DFT results

Q: What does HSE06 give for a Lu-on-Hf substitution adjacent to a Sn-on-Hf substitution in baddeleyite-type hafnia (charge 0, spin 1/2, about C1 symmetry, nucleus: Lu with 7 O at 2.13 to 2.39 Å, part of the defect, 4.5 Å from the atom with the most spin) (remark: the isotropic part lacks core polarization)?
A: The smallest in absolute value of the three ¹⁷⁵Lu principal hyperfine couplings is 33.1 MHz, the principal ¹⁷⁵Lu hyperfine value (middle in size) is 33.6 MHz and the principal ¹⁷⁵Lu hyperfine value (largest in size) is 74.8 MHz.